Simulation summary

According to HSEsol, Ba₂Sr₄Bi₃O₂ (I4/mmm, no. 139) has a theoretical energy band gap of 0.00 eV.

At the PET-OMat-S (machine-learned potential) level, V₃Si₅Ge (C2, no. 5) shows a B_0 of 168 GPa.

At the DFT-HSE06 level, a Rb₂RhCo₂S₄(110) slab (Fmmm, no. 69) (9.8 Å film) shows a highest spin magnetic moment among all atomic sites of 1.915 Bohr magnetons.

At the MS1 level, W₃TaMo₂Al₂ (Pmm2, no. 25) shows a density of electronic states g(E) within roughly 0.4 eV on either side of the Fermi level of 0.350 states/eV per atom and a mixing enthalpy with respect to Pmm2 W₃Mo₃Al₂ and Pmm2 W₃Ta₃Al₂ of -21.74 meV per atom.

According to MACE-MPA-0 (machine-learned potential), Sc₂Pd₁₂BiSb (I4/mmm, no. 139) has an average volume per atom of 16.7 A^3/atom.

According to r2SCAN-L, RuAl3 (P42/mnm) has a median of the energy distribution of optical transitions of 2.948 eV.

At the DFT-PBEsol level, a neutral zirconium-on-chromium antisite (Zr_Cr) in Zr₂Ti₂CrN₅ (R3m, no. 160) (40-atom cell) (remark: doubtful) shows a total spin magnetic moment of the cell of 5.68 Bohr magnetons.

At the PBEsol+D3(BJ) level, Mg2Cd8S6TeSe3 (Pm) shows a theoretical energy band gap of 0.64 eV.

At the vdW-DF3-opt1 level, a 2D form of Na₂TcI₆ (R3̄, no. 148) (3 layers) shows a density of electronic states g(E) within roughly 0.2 eV on either side of the Fermi level of 1.138 states/eV per atom.

According to PBEsol+SOC, TlMnAsI₆ (P312, no. 149) has a theoretical energy band gap of 1.02 eV.

At the optB88-vdW level, a substitutional silver impurity at the magnesium site (Ag_Mg) in Mg₂Rh (I4/mcm, no. 140) (1 in 16) (remark: doubtful: it includes the strain energy of another functional's geometry) shows an energy of substitution of 0.97 eV.

At the DFT-r2SCAN level, a neutral aluminum-on-indium antisite (Al_In) (site 2 of 3) in In₃Ga₄AlSb₈ (Cm, no. 8) (48-atom cell) shows a theoretical gap between the highest occupied and lowest unoccupied levels of 0.035 eV.

According to TASK, a neutral indium vacancy (V_In) (site 4 of 4) in In₄GaAl₃N₈ (Cm, no. 8) (32-atom cell) has a total spin magnetic moment of the cell of 3 Bohr magnetons and a highest spin magnetic moment among all atomic sites of 0.615 Bohr magnetons.

At the DFT-r2SCAN level, SrCaU₂O₈ (P2/m, no. 10) (remark: doubtful) shows a CBM effective mass of 3.42 m_e.

At the DFT (LDA) level, a U₂SbN₂(112̄0) slab (P3̄m1, no. 164) (3.8 Å film) shows a density of electronic states g(E) within roughly 0.2 eV on either side of the Fermi level of 2.795 states/eV per atom, a spin polarization ratio near the Fermi energy of 92.19 % and a highest spin magnetic moment among all atomic sites of 1.105 Bohr magnetons.

According to sX-LDA, a RbAuSeS₂(010) slab (C2/c, no. 15) (12.4 Å film) has a theoretical minimum direct band gap of 2.293 eV.